Calculated properties

At the r2SCAN+rVV10, harmonic level, Chevrel-phase Mo<sub>3</sub>Te<sub>4</sub> (element: Te) shows a root-mean-square displacement of Te along one axis at 298 K by r2SCAN with dispersion forces of 0.103 Å.
At the r2SCAN+rVV10, harmonic level, orthorhombic osmium ditelluride (Pnnm, orthorhombic) (element: Te) shows a root-mean-square displacement of Te along one axis at 298 K by r2SCAN with dispersion forces of 0.057 Å.
According to r2SCAN+rVV10, harmonic, trigonal KIrTe<sub>2</sub> (P-3m1, trigonal) (element: Te) has a root-mean-square displacement of Te along one axis at 298 K by r2SCAN with dispersion forces of 0.083 Å.
At the r2SCAN+rVV10, harmonic level, orthorhombic CsAuTe (Pmma, orthorhombic) (element: Te) shows a root-mean-square displacement of Te along one axis at 298 K by r2SCAN with dispersion forces of 0.160 Å.